Relaxed structures from a DFT study of these cases, among others:
- MoO2Cl2 adsorbed on a full inhibitor layer of 3-hexyne (bound by hexyne + H* → C6H11*; 2.8 per nm²) on wurtzite CoO(0001) with 5.7 bridging OH per nm² (a model of cobalt's native oxide)
- the reaction O-[C6H11]* + MoO2Cl2 → O-MoOCl2(O[C6H11])* at a full inhibitor layer of 3-hexyne (bound by hexyne + H* → C6H11*; 2.8 per nm²) on wurtzite CoO(0001) with 5.7 bridging OH per nm² (a model of cobalt's native oxide)
- the reaction O-H* + MoO2Cl2 → O-MoO2Cl* + HCl at a full inhibitor layer of 3-hexyne (bound by hexyne + H* → C6H11*; 2.8 per nm²) on wurtzite CoO(0001) with 5.7 bridging OH per nm² (a model of cobalt's native oxide)
- the reaction MoO2Cl2 → MoO2Cl* + Cl* at a full inhibitor layer of 3-hexyne (bound by hexyne + H* → C6H11*; 2.8 per nm²) on wurtzite CoO(0001) with 5.7 bridging OH per nm² (a model of cobalt's native oxide)
- MoO2Cl2 adsorbed on a full inhibitor layer of 3-hexyne (bound by hexyne + H* → C6H11*; 2.8 per nm²), less one molecule per cell, on wurtzite CoO(0001) with 5.7 bridging OH per nm² (a model of cobalt's native oxide)
- the reaction O-H* + MoO2Cl2 → O-MoO2Cl* + HCl at a full inhibitor layer of 3-hexyne (bound by hexyne + H* → C6H11*; 2.8 per nm²), less one molecule per cell, on wurtzite CoO(0001) with 5.7 bridging OH per nm² (a model of cobalt's native oxide)
- the reaction O-[C6H11]* + MoO2Cl2 → O-MoOCl2(O[C6H11])* at a full inhibitor layer of 3-hexyne (bound by hexyne + H* → C6H11*; 2.8 per nm²), less one molecule per cell, on wurtzite CoO(0001) with 5.7 bridging OH per nm² (a model of cobalt's native oxide)
- the reaction MoO2Cl2 → MoO2Cl* + Cl* at a full inhibitor layer of 3-hexyne (bound by hexyne + H* → C6H11*; 2.8 per nm²), less one molecule per cell, on wurtzite CoO(0001) with 5.7 bridging OH per nm² (a model of cobalt's native oxide)

They can include metastable forms and reference structures, such as a clean host or a free molecule. Learned potentials proposed many of the starting structures, and made any amorphous part.

A slab (C18Co48H46O56), relaxed in r2SCAN+rVV10 with the first 40 atoms held:
168
Lattice="12.7368 0 0 -6.3684 11.0304 0 0 0 27.5" pbc="T T F"
H 1.754 0.906 6
H 8.122 0.905 6.001
H 0.161 3.662 6
H 6.529 3.664 6.001
H -1.429 6.42 6.001
H 4.937 6.42 6
H -3.023 9.176 6.001
H 3.343 9.177 6.001
O 1.616 0.841 6.953
O 7.983 0.842 6.953
O 4.662 0.851 7.036
O 11.029 0.853 7.035
O 0.023 3.599 6.952
O 3.07 3.609 7.035
O 6.391 3.6 6.953
O 9.437 3.61 7.036
O -1.568 6.356 6.953
O 1.477 6.366 7.035
O 4.799 6.357 6.953
O 7.845 6.368 7.035
O -3.161 9.113 6.953
O -0.115 9.124 7.035
O 3.206 9.114 6.953
O 6.253 9.125 7.036
Co -0.131 1.685 7.573
Co 6.237 1.686 7.574
Co -1.722 4.443 7.574
Co 4.645 4.444 7.574
Co -3.314 7.199 7.574
Co 3.053 7.201 7.574
Co -4.906 9.958 7.574
Co 1.461 9.959 7.574
Co 3.227 1.888 7.74
Co 9.595 1.89 7.74
Co 1.635 4.645 7.739
Co 8.002 4.647 7.74
Co 0.044 7.403 7.741
Co 6.411 7.405 7.739
Co -1.549 10.16 7.74
Co 4.818 10.162 7.739
O 6.341 1.817 9.52
O -0.068 1.884 9.538
O 4.715 4.535 9.516
O -1.657 4.616 9.52
O -3.238 7.334 9.526
O 3.204 7.378 9.499
O 1.534 10.03 9.528
O -4.77 10.111 9.527
O 3.178 1.841 9.689
O 9.525 1.841 9.687
O 1.562 4.578 9.691
O 7.918 4.615 9.69
O 0.054 7.366 9.684
O 6.361 7.408 9.681
O -1.586 10.098 9.72
O 4.79 10.168 9.706
Co 7.91 0.846 10.14
Co 4.754 6.386 10.112
Co -1.611 6.461 10.136
Co 1.522 0.935 10.15
Co 6.303 3.644 10.199
Co -3.219 9.15 10.229
Co 3.159 9.196 10.193
Co 4.777 0.937 10.343
Co -0.087 3.716 10.252
Co 9.525 3.702 10.311
Co 1.662 6.44 10.306
Co 7.928 6.465 10.347
Co 6.391 9.25 10.346
Co 11.132 0.982 10.385
Co 3.155 3.682 10.39
Co -0.002 9.175 10.431
O 7.951 0.618 12.043
O 4.89 6.196 12.008
O -1.487 6.526 12.047
O 1.475 0.879 12.078
O 6.344 3.533 12.137
O 3.245 9.133 12.128
O -0.192 3.757 12.206
O 1.829 6.444 12.226
O -3.182 8.997 12.191
O 4.772 0.996 12.315
O 3.11 3.67 12.343
O 9.487 3.678 12.269
O 7.873 6.468 12.318
O 6.412 9.269 12.329
O 11.073 1.032 12.388
O -0.078 9.145 12.45
Co 6.499 1.713 12.818
Co 9.33 1.811 12.846
Co 0.004 1.947 12.813
Co 4.808 4.483 12.842
Co 7.833 4.571 12.846
Co 3.453 7.292 12.782
Co 6.252 7.374 12.835
Co -4.669 10.136 12.76
Co -1.709 10.143 12.823
Co -1.726 4.746 12.883
Co -3.118 7.192 12.88
Co 0.113 7.228 12.873
Co 1.666 9.947 12.928
Co 4.736 10.163 12.858
Co 3.023 1.804 12.984
Co 1.448 4.614 13.049
O 1.41 2.644 14.112
O -3.257 10.861 14.076
O 7.881 1.96 14.192
O 4.834 7.583 14.168
O -2.661 5.838 14.266
O 0.41 5.867 14.262
H 2.515 8.462 14.609
H 7.801 2.793 14.689
H 4.79 8.41 14.672
H 5.216 3.252 14.765
O 7.474 4.584 14.815
H 9.346 5.476 14.79
H -0.338 5.647 14.83
O 4.352 10.27 14.798
C 5.108 4.323 14.993
H 2.977 4.413 14.957
C 2.125 9.431 14.954
H 1.331 2.639 15.07
H 0.05 8.927 15.225
H -4.99 8.988 15.161
C 6.317 4.961 15.293
C 3.166 10.319 15.308
C 3.14 0.046 15.424
H 5.185 0.399 15.416
H 10.517 1.913 15.443
H 1.057 0.42 15.489
C 3.791 4.743 15.614
H 3.732 5.834 15.619
H 6.949 6.927 15.746
C 0.901 9.262 15.831
C 4.293 0.345 16.044
H 8.36 0.834 16.149
C -4.565 10.906 16.082
C -4.985 9.438 16.16
C 6.418 6.116 16.25
H 0.598 10.222 16.253
C 9.319 0.358 16.352
C 10.42 1.405 16.407
H 5.436 6.492 16.53
H 1.372 7.266 16.515
H 11.388 0.96 16.639
H 6.742 9.34 16.564
H -4.296 8.86 16.779
C 1.128 8.24 16.946
H 3.461 3.094 16.984
C 3.499 4.185 17.006
H 1.813 0.313 17.083
H 10.19 2.158 17.163
H 8.213 5.361 17.217
H 5.643 2.386 17.288
H 2.85 10.884 17.322
H 2.537 4.554 17.373
C 4.504 0.547 17.516
H 6.636 0.95 17.495
C 7.211 5.692 17.491
H 0.235 8.121 17.566
H 1.955 8.54 17.594
H 4.268 4.478 17.725
C 5.712 1.433 17.815
H 3.61 0.977 17.977
H 6.716 4.871 18.016
H -1.714 10.609 18.013
H 7.303 6.53 18.184
H 5.798 1.638 18.884

A slab (C18Cl2Co48H46MoO58), relaxed in r2SCAN+rVV10 with the first 40 atoms held:
173
Lattice="12.7368 0 0 -6.3684 11.0304 0 0 0 27.5" pbc="T T F"
H 1.754 0.906 6
H 8.122 0.905 6.001
H 0.161 3.662 6
H 6.529 3.664 6.001
H -1.429 6.42 6.001
H 4.937 6.42 6
H -3.023 9.176 6.001
H 3.343 9.177 6.001
O 1.616 0.841 6.953
O 7.983 0.842 6.953
O 4.662 0.851 7.036
O 11.029 0.853 7.035
O 0.023 3.599 6.952
O 3.07 3.609 7.035
O 6.391 3.6 6.953
O 9.437 3.61 7.036
O -1.568 6.356 6.953
O 1.477 6.366 7.035
O 4.799 6.357 6.953
O 7.845 6.368 7.035
O -3.161 9.113 6.953
O -0.115 9.124 7.035
O 3.206 9.114 6.953
O 6.253 9.125 7.036
Co -0.131 1.685 7.573
Co 6.237 1.686 7.574
Co -1.722 4.443 7.574
Co 4.645 4.444 7.574
Co -3.314 7.199 7.574
Co 3.053 7.201 7.574
Co -4.906 9.958 7.574
Co 1.461 9.959 7.574
Co 3.227 1.888 7.74
Co 9.595 1.89 7.74
Co 1.635 4.645 7.739
Co 8.002 4.647 7.74
Co 0.044 7.403 7.741
Co 6.411 7.405 7.739
Co -1.549 10.16 7.74
Co 4.818 10.162 7.739
O -0.052 1.841 9.522
O 6.353 1.833 9.514
O 4.719 4.537 9.516
O -1.642 4.617 9.516
O -3.224 7.324 9.532
O 3.136 7.343 9.527
O -4.769 10.081 9.521
O 1.553 10.072 9.518
O 3.183 1.847 9.685
O 9.546 1.879 9.689
O 1.587 4.607 9.697
O 7.943 4.615 9.694
O 0.058 7.38 9.707
O 6.347 7.384 9.678
O -1.6 10.114 9.707
O 4.771 10.143 9.706
Co 1.546 0.904 10.133
Co 7.931 0.885 10.146
Co 4.726 6.388 10.111
Co -0.061 3.69 10.174
Co 6.316 3.66 10.193
Co -1.603 6.451 10.158
Co -3.212 9.142 10.234
Co 3.139 9.174 10.195
Co 4.79 0.953 10.331
Co 7.93 6.464 10.35
Co 6.384 9.23 10.332
Co 11.129 0.969 10.367
Co 3.165 3.682 10.394
Co 9.548 3.726 10.36
Co 1.62 6.431 10.417
Co 0.006 9.225 10.388
O 7.985 0.706 12.046
O 4.795 6.224 12.011
O 1.529 0.81 12.051
O -0.126 3.62 12.094
O 6.337 3.584 12.129
O -1.448 6.448 12.079
O 3.178 9.088 12.133
O -3.142 8.989 12.191
O 4.808 1.035 12.294
O 3.111 3.657 12.348
O 9.518 3.755 12.33
O 7.856 6.483 12.319
O 6.416 9.247 12.305
O 11.045 0.999 12.356
O 1.656 6.368 12.413
O -0.047 9.281 12.386
Co 0.018 1.813 12.752
Co 6.516 1.779 12.827
Co -3.103 7.177 12.842
Co 3.349 7.264 12.838
Co 0.049 7.39 12.833
Co 6.208 7.365 12.838
Co -4.655 10.086 12.788
Co 4.71 10.109 12.801
Co -1.702 10.192 12.813
Co 9.363 1.874 12.883
Co 4.795 4.513 12.855
Co -1.583 4.647 12.923
Co 7.822 4.589 12.877
Co 3.053 1.767 12.985
Co 1.693 10.054 12.959
Co 1.435 4.458 13.058
O 1.402 2.498 14.102
O -3.213 10.892 14.086
O 7.899 2.05 14.197
O 4.779 7.609 14.155
O -2.698 5.97 14.349
O -0.172 4.765 14.51
O -0.291 7.273 14.702
H 4.764 8.428 14.674
H 2.483 8.747 14.73
O 4.511 10.329 14.732
H 7.834 2.837 14.76
H 5.17 3.356 14.796
O 7.406 4.717 14.818
H 9.269 5.602 14.818
H -0.232 3.888 14.917
H 2.909 4.558 14.884
C 5.042 4.435 14.974
C 2.215 9.779 15.009
H -5.734 10.137 14.987
H 5.281 0.847 15.123
H 1.435 2.388 15.058
C 6.253 5.078 15.303
C 3.374 10.538 15.308
C 3.361 0.084 15.424
H -4.573 8.836 15.38
H 0.14 9.431 15.44
C 3.712 4.841 15.585
H 3.666 5.931 15.643
H 9.744 1.567 15.781
C -5.108 9.706 15.775
C 4.512 0.618 15.863
Mo -0.977 6.149 15.875
H 6.948 6.994 15.854
C 1.021 9.846 15.937
H 0.781 10.889 16.137
C 9.764 0.616 16.325
C 6.35 6.196 16.302
C -4.134 10.721 16.348
H 5.371 6.605 16.543
H 6.94 9.355 16.545
H 11.915 0.658 16.584
Cl -2.107 4.094 16.552
H 1.684 0.589 16.661
H 8.868 0.603 16.942
H 6.855 1.662 16.901
H 3.337 3.13 16.867
C 3.352 4.221 16.934
O 0.22 6 17.043
Cl -2.461 7.53 16.999
H 1.541 8.048 17.024
C 11.018 0.569 17.197
H 5.616 2.864 17.194
C 1.259 9.081 17.237
C 4.884 0.823 17.304
H 2.368 4.565 17.26
H 8.039 5.284 17.33
H -3.687 10.32 17.26
C 5.968 1.881 17.501
C 7.059 5.698 17.569
H 4.077 4.496 17.703
H -1.134 10.902 17.726
H 2.067 9.532 17.821
H 4.714 10.659 17.751
H 4.006 1.1 17.895
H 11.003 1.394 17.909
H 0.363 9.047 17.861
H 6.472 4.928 18.073
H 7.202 6.526 18.264
H 6.275 1.939 18.546

A slab (C18Cl2Co48H46MoO58), relaxed in r2SCAN+rVV10 with the first 40 atoms held:
173
Lattice="12.7368 0 0 -6.3684 11.0304 0 0 0 27.5" pbc="T T F"
H 1.754 0.906 6
H 8.122 0.905 6.001
H 0.161 3.662 6
H 6.529 3.664 6.001
H -1.429 6.42 6.001
H 4.937 6.42 6
H -3.023 9.176 6.001
H 3.343 9.177 6.001
O 1.616 0.841 6.953
O 7.983 0.842 6.953
O 4.662 0.851 7.036
O 11.029 0.853 7.035
O 0.023 3.599 6.952
O 3.07 3.609 7.035
O 6.391 3.6 6.953
O 9.437 3.61 7.036
O -1.568 6.356 6.953
O 1.477 6.366 7.035
O 4.799 6.357 6.953
O 7.845 6.368 7.035
O -3.161 9.113 6.953
O -0.115 9.124 7.035
O 3.206 9.114 6.953
O 6.253 9.125 7.036
Co -0.131 1.685 7.573
Co 6.237 1.686 7.574
Co -1.722 4.443 7.574
Co 4.645 4.444 7.574
Co -3.314 7.199 7.574
Co 3.053 7.201 7.574
Co -4.906 9.958 7.574
Co 1.461 9.959 7.574
Co 3.227 1.888 7.74
Co 9.595 1.89 7.74
Co 1.635 4.645 7.739
Co 8.002 4.647 7.74
Co 0.044 7.403 7.741
Co 6.411 7.405 7.739
Co -1.549 10.16 7.74
Co 4.818 10.162 7.739
O 6.349 1.82 9.521
O -0.058 1.86 9.524
O -1.646 4.603 9.513
O 4.777 4.577 9.494
O -3.231 7.33 9.534
O 3.142 7.355 9.526
O -4.783 10.132 9.532
O 1.525 10.058 9.528
O 3.166 1.798 9.683
O 9.519 1.849 9.679
O 1.611 4.604 9.688
O 7.919 4.634 9.684
O 0.026 7.345 9.72
O 6.358 7.411 9.683
O -1.602 10.093 9.708
O 4.766 10.148 9.699
Co 4.74 6.415 10.119
Co 1.507 0.938 10.23
Co 7.919 0.866 10.19
Co 6.326 3.646 10.208
Co -0.054 3.698 10.175
Co -1.638 6.425 10.187
Co -3.241 9.156 10.221
Co 3.132 9.192 10.194
Co 4.789 0.931 10.333
Co 3.225 3.665 10.276
Co 9.52 3.707 10.307
Co 6.383 9.258 10.338
Co 11.122 0.978 10.364
Co 1.627 6.434 10.388
Co 7.927 6.473 10.362
Co -0.012 9.191 10.399
O 4.816 6.255 12.02
O 7.999 0.695 12.092
O 6.343 3.556 12.141
O -0.044 3.788 12.094
O -1.585 6.382 12.13
O 3.188 9.134 12.129
O 1.426 0.935 12.166
O 3.299 3.626 12.205
O 9.442 3.743 12.243
O -3.196 9.005 12.176
O 4.823 0.988 12.299
O 11.078 1.042 12.325
O 7.842 6.492 12.336
O 6.408 9.297 12.317
O 1.695 6.394 12.402
O -0.075 9.184 12.414
Co 1.629 4.458 12.79
Co -0.017 7.29 12.817
Co 3.374 7.315 12.82
Co 6.215 7.415 12.837
Co -1.714 10.147 12.816
Co -4.681 10.169 12.785
Co 4.707 10.182 12.813
Co 3.087 1.798 12.948
Co 6.518 1.757 12.853
Co -1.645 4.578 12.891
Co 4.86 4.555 12.891
Co 7.807 4.588 12.861
Co -3.154 7.213 12.888
Co 9.403 1.879 12.974
Co -0.057 1.997 13.004
Co 1.657 10.022 12.968
O 1.606 2.838 14.049
O -3.225 10.848 14.05
O 7.881 2.059 14.233
O 4.787 7.673 14.153
O -2.864 6.145 14.589
O -0.258 6.465 14.628
H 4.764 8.507 14.647
H 2.553 8.624 14.613
Cl -1.498 3.088 14.739
H 7.824 2.838 14.805
H 5.218 3.445 14.833
O 7.445 4.817 14.813
O 4.408 10.392 14.753
H 3.008 5.04 14.875
H 9.018 5.753 14.884
H 1.474 2.92 14.998
C 5.093 4.524 15.014
H 0.615 6.248 14.98
C 2.179 9.589 14.994
H 5.294 0.42 15.202
C 6.308 5.163 15.342
H -4.964 9.091 15.253
C 3.255 0.103 15.388
H 0.175 8.94 15.431
C 3.271 10.421 15.36
H 1.196 0.548 15.575
C 3.774 4.916 15.662
C 4.453 0.419 15.901
H 9.337 1.358 16.034
C 1.025 9.389 15.956
H 3.864 5.909 16.107
H 5.643 7.023 16.147
C -4.409 11.01 16.124
Mo -1.531 6.145 16.225
C -4.864 9.552 16.243
H 3.213 2.908 16.267
H 7.376 6.736 16.255
H 0.66 10.351 16.315
C 6.397 6.268 16.363
C 9.555 0.385 16.488
H 11.684 0.75 16.646
C 3.214 3.921 16.678
H 6.898 9.489 16.729
H 1.74 7.511 16.786
H -4.139 8.964 16.81
H 6.805 1.406 16.878
O -1.699 7.695 16.859
H 2.194 4.192 16.964
O -0.177 5.45 16.981
H 8.716 0.152 17.141
H 2.043 0.424 17.117
H 5.63 2.686 17.109
C 1.413 8.496 17.135
C 10.849 0.482 17.291
C 4.805 0.686 17.331
Cl 9.57 4.935 17.318
C 5.936 1.704 17.47
H 3.816 3.891 17.587
H 2.247 8.93 17.693
C 6.224 5.754 17.797
H 0.578 8.34 17.819
H 4.715 10.563 17.78
H -1.255 10.775 17.807
H 3.928 1.028 17.889
H 6.865 4.895 17.993
H 5.193 5.467 17.996
H 10.751 1.248 18.06
H 6.253 1.809 18.509
H 6.497 6.541 18.502

A slab (C18Cl2Co48H46MoO58), relaxed in r2SCAN+rVV10 with the first 40 atoms held:
173
Lattice="12.7368 0 0 -6.3684 11.0304 0 0 0 27.5" pbc="T T F"
H 1.754 0.906 6
H 8.122 0.905 6.001
H 0.161 3.662 6
H 6.529 3.664 6.001
H -1.429 6.42 6.001
H 4.937 6.42 6
H -3.023 9.176 6.001
H 3.343 9.177 6.001
O 1.616 0.841 6.953
O 7.983 0.842 6.953
O 4.662 0.851 7.036
O 11.029 0.853 7.035
O 0.023 3.599 6.952
O 3.07 3.609 7.035
O 6.391 3.6 6.953
O 9.437 3.61 7.036
O -1.568 6.356 6.953
O 1.477 6.366 7.035
O 4.799 6.357 6.953
O 7.845 6.368 7.035
O -3.161 9.113 6.953
O -0.115 9.124 7.035
O 3.206 9.114 6.953
O 6.253 9.125 7.036
Co -0.131 1.685 7.573
Co 6.237 1.686 7.574
Co -1.722 4.443 7.574
Co 4.645 4.444 7.574
Co -3.314 7.199 7.574
Co 3.053 7.201 7.574
Co -4.906 9.958 7.574
Co 1.461 9.959 7.574
Co 3.227 1.888 7.74
Co 9.595 1.89 7.74
Co 1.635 4.645 7.739
Co 8.002 4.647 7.74
Co 0.044 7.403 7.741
Co 6.411 7.405 7.739
Co -1.549 10.16 7.74
Co 4.818 10.162 7.739
O 6.297 1.816 9.534
O -0.101 1.885 9.522
O 4.723 4.538 9.521
O -1.621 4.641 9.519
O 3.192 7.336 9.52
O -3.225 7.387 9.529
O 1.567 10.04 9.511
O -4.839 10.179 9.513
O 3.199 1.787 9.708
O 9.48 1.849 9.661
O 1.637 4.561 9.711
O 7.888 4.665 9.683
O 0.038 7.334 9.693
O 6.347 7.399 9.692
O -1.556 10.093 9.7
O 4.762 10.141 9.693
Co 7.878 0.85 10.139
Co 1.489 0.979 10.188
Co 6.303 3.645 10.214
Co -0.048 3.706 10.204
Co 9.512 3.724 10.207
Co 4.756 6.37 10.173
Co -1.636 6.479 10.198
Co -3.252 9.245 10.154
Co 3.152 9.163 10.208
Co 11.084 0.968 10.326
Co 1.646 6.429 10.326
Co 6.371 9.251 10.346
Co 4.787 0.888 10.42
Co 3.219 3.619 10.399
Co 7.951 6.514 10.364
Co 0.033 9.174 10.39
O 7.904 0.65 12.035
O 1.378 1.109 12.119
O 6.371 3.558 12.145
O 9.458 3.688 12.146
O 4.844 6.167 12.08
O -1.59 6.508 12.141
O 3.202 9.073 12.141
O -3.353 9.316 12.071
O -0.04 3.749 12.159
O 10.961 0.994 12.284
O 1.721 6.41 12.304
O 7.936 6.574 12.347
O 6.371 9.291 12.319
O 4.812 0.823 12.427
O 3.279 3.525 12.394
O 0.06 9.128 12.354
Co -1.697 4.666 12.642
Co 9.292 1.848 12.811
Co 1.664 4.524 12.77
Co 7.876 4.648 12.775
Co 3.391 7.267 12.848
Co 6.225 7.402 12.847
Co -3.154 7.515 12.838
Co 4.673 10.145 12.845
Co -4.819 10.32 12.836
Co 6.483 1.738 12.861
Co -0.184 1.931 12.903
Co 0.06 7.265 12.933
Co -1.64 9.941 12.924
Co 3.101 1.661 12.954
Co 4.907 4.486 13.027
Co 1.702 10.015 12.971
O 7.897 2.067 14.17
O 4.783 7.609 14.185
O -2.156 8.525 14.173
O 2.435 0.328 14.298
O -1.917 4.691 14.551
H 7.909 2.902 14.664
O 1.406 4.223 14.734
O 7.739 4.805 14.706
H 4.744 8.423 14.711
O -0.503 2.337 14.785
H -1.596 8.099 14.837
H 2.456 8.812 14.848
O 4.47 10.39 14.77
H 5.719 3.264 14.889
C 2.174 9.861 15.033
C 5.453 4.311 15.105
H -4.283 8.986 15.139
H 1.866 4.919 15.222
Cl 0.187 6.765 15.223
C 6.623 5.09 15.282
C 3.318 10.657 15.292
Mo -0.502 4.017 15.373
H 6.928 7.155 15.514
H 0.12 9.454 15.49
C -3.469 10.9 15.475
H 9.939 1.695 15.598
H 4.29 1.41 15.682
H 3.495 3.78 15.753
H 6.582 10.553 15.83
C 0.963 9.99 15.934
H 7.022 0.006 15.982
C -4.176 9.678 15.982
C 4.305 4.432 16.088
H 3.909 5.457 16.078
C 3.868 0.524 16.159
C 9.661 0.826 16.2
C 6.701 6.305 16.167
H 8.654 1.002 16.572
H 5.745 6.519 16.642
C -5.552 10.005 16.554
H 8.787 6.013 16.68
H -3.555 9.166 16.72
H 6.646 9.09 16.809
H 2.43 1.582 16.89
H 11.682 0.787 16.973
O -0.85 4.077 17.021
C 7.834 6.163 17.187
H -1.612 9.961 17.249
C 10.665 0.712 17.349
H 1.603 8.4 17.252
C 1.24 9.427 17.329
C -1.823 11.025 17.398
H 5.522 0.477 17.479
Cl 1.553 2.382 17.497
H 5.059 3.003 17.532
C 4.68 4.029 17.516
H -5.477 10.615 17.454
H 7.899 7.063 17.8
H 2.006 10.015 17.839
H 5.458 4.674 17.924
H 7.669 5.314 17.853
H 4.193 10.801 17.893
H 10.51 1.533 18.049
H 0.35 9.416 17.959
H 3.815 4.071 18.177
C 3.819 0.161 18.734
H -3.536 10.725 18.716
H 3.68 1.21 18.991
H -1.97 10.72 19.531

A slab (C18ClCo48H45MoO58), relaxed in r2SCAN+rVV10 with the first 40 atoms held:
171
Lattice="12.7368 0 0 -6.3684 11.0304 0 0 0 27.5" pbc="T T F"
H 1.754 0.906 6
H 8.122 0.905 6.001
H 0.161 3.662 6
H 6.529 3.664 6.001
H -1.429 6.42 6.001
H 4.937 6.42 6
H -3.023 9.176 6.001
H 3.343 9.177 6.001
O 1.616 0.841 6.953
O 7.983 0.842 6.953
O 4.662 0.851 7.036
O 11.029 0.853 7.035
O 0.023 3.599 6.952
O 3.07 3.609 7.035
O 6.391 3.6 6.953
O 9.437 3.61 7.036
O -1.568 6.356 6.953
O 1.477 6.366 7.035
O 4.799 6.357 6.953
O 7.845 6.368 7.035
O -3.161 9.113 6.953
O -0.115 9.124 7.035
O 3.206 9.114 6.953
O 6.253 9.125 7.036
Co -0.131 1.685 7.573
Co 6.237 1.686 7.574
Co -1.722 4.443 7.574
Co 4.645 4.444 7.574
Co -3.314 7.199 7.574
Co 3.053 7.201 7.574
Co -4.906 9.958 7.574
Co 1.461 9.959 7.574
Co 3.227 1.888 7.74
Co 9.595 1.89 7.74
Co 1.635 4.645 7.739
Co 8.002 4.647 7.74
Co 0.044 7.403 7.741
Co 6.411 7.405 7.739
Co -1.549 10.16 7.74
Co 4.818 10.162 7.739
O 6.312 1.838 9.527
O -0.098 1.877 9.524
O -1.61 4.627 9.529
O 4.73 4.554 9.522
O 3.177 7.338 9.521
O -3.2 7.353 9.536
O 1.552 10.046 9.509
O -4.839 10.147 9.505
O 3.232 1.811 9.699
O 9.488 1.864 9.662
O 1.633 4.546 9.714
O 7.904 4.659 9.69
O 0.01 7.315 9.704
O 6.349 7.409 9.695
O -1.57 10.097 9.689
O 4.75 10.132 9.692
Co 7.883 0.86 10.125
Co 1.525 0.966 10.097
Co -3.245 9.218 10.138
Co -0.05 3.698 10.229
Co 6.305 3.66 10.223
Co 9.527 3.73 10.245
Co 4.751 6.388 10.173
Co 3.136 9.166 10.209
Co 11.078 0.958 10.314
Co -1.637 6.438 10.275
Co 1.633 6.417 10.318
Co 4.813 0.891 10.405
Co 3.232 3.637 10.41
Co 7.952 6.514 10.359
Co 0.014 9.17 10.369
Co 6.359 9.258 10.366
O 7.918 0.691 12.018
O 1.48 1.035 12.016
O -3.35 9.261 12.045
O 4.815 6.211 12.081
O 3.136 9.093 12.141
O 6.366 3.592 12.16
O -0.013 3.694 12.196
O 9.496 3.728 12.189
O -1.616 6.402 12.239
O 10.944 0.974 12.275
O 1.697 6.381 12.294
O 7.894 6.597 12.34
O -0.015 9.13 12.323
O 6.337 9.348 12.34
O 4.872 0.822 12.393
O 3.302 3.555 12.416
Co -0.112 1.808 12.722
Co 9.305 1.875 12.819
Co 1.67 4.506 12.8
Co 7.882 4.677 12.763
Co 3.334 7.289 12.841
Co -3.169 7.484 12.847
Co 6.189 7.455 12.84
Co -4.783 10.279 12.837
Co 3.159 1.659 12.865
Co 6.506 1.77 12.867
Co -1.644 4.58 12.85
Co 0.039 7.272 12.902
Co 1.617 10.043 12.926
Co 4.603 10.135 12.906
Co 4.928 4.549 13.049
Co -1.693 9.958 12.972
O 2.597 0.286 14.187
O 7.918 2.121 14.167
O 4.724 7.7 14.152
O -2.23 8.516 14.207
H 7.921 2.975 14.635
O -0.004 1.756 14.678
O 7.841 4.789 14.711
H 4.643 8.49 14.71
O -1.589 4.149 14.765
O 1.395 4.323 14.837
H -1.629 8.099 14.839
O 4.265 10.379 14.824
H 2.113 8.947 14.883
C 1.927 10.022 15.019
H 5.67 3.527 15.085
H 1.313 5.273 15.129
C 5.521 4.615 15.162
C 6.76 5.288 15.22
Cl 0.339 7.004 15.169
H 7.387 7.309 15.152
H -0.191 9.833 15.192
C 3.116 10.721 15.315
H 3.943 2.057 15.356
Mo -0.168 3.337 15.436
C 2.951 0.239 15.498
H 6.718 10.241 15.5
H 6.776 0.373 15.658
H 3.999 6.024 15.737
H -3.731 9.194 15.718
C 0.622 10.332 15.731
H 10.048 1.679 15.776
H 3.527 4.345 15.84
C 6.977 6.614 15.9
C 3.684 1.232 16.025
C 4.351 5.032 16.039
C 9.534 0.85 16.272
H 6.043 7.041 16.257
C -3.975 10.11 16.262
H 8.532 1.192 16.518
C -5.486 10.231 16.453
H 8.956 6.095 16.615
H 0.635 0.133 16.963
C 8.013 6.465 17.019
H 6.864 9.4 17.047
O -0.296 3.192 17.118
C 0.568 9.879 17.191
H -3.483 10.05 17.235
H 11.32 0.158 17.277
H 0.896 8.842 17.283
C 10.309 0.461 17.534
C 4.078 1.372 17.462
H 5.013 1.938 17.521
C 4.633 5.031 17.545
H 8.193 7.429 17.497
H -0.449 9.945 17.582
H 5.343 5.809 17.826
H 7.672 5.764 17.782
H 1.21 10.497 17.822
H 4.298 0.395 17.899
H 2.7 3.011 17.857
H 5.045 4.075 17.869
H 3.714 5.207 18.108
H 3.456 10.664 18.056
H 10.369 1.312 18.212
C 3 2.062 18.304
H 2.106 1.439 18.362
H 3.349 2.26 19.32
